When Ti4Rh7Si6 in Im-3m is calculated with linear response in r2SCAN, the electron-phonon mass enhancement parameter λ is 0.32. When MgInGaO4 in R3m is calculated with r2SCANh, the computed Eg is 3.65 eV. When Ni2Se in Cmcm is calculated with DFT-r2SCAN (remark: the magnetic order is undecided), the magnetic moment per atom is 0.33 Bohr magnetons per atom. We ran DFT-r2SCAN on Ca2SnGe2 in P4/mbm and found that its magnetic moment per atom is 0.00 Bohr magnetons per atom.